crystal; symmetry; case; functional; remark; equilibrium activation energy of diffusion by W vacancies, from its most stable site (W-rich) [eV]; equilibrium activation energy of diffusion by W vacancies, from its most stable site (C-rich) [eV]
tungsten carbide; P-6m2; Hf in solid solution, chemical-potential range limited by precipitation of the pure elements or by vacancies forming spontaneously, without other compounds as competing phases; RPBE on r2SCAN geometries; "the same calculation in r2SCAN missed its lab check; may not be converged with the cell's size; this route is in doubt"; 9.28; 8.87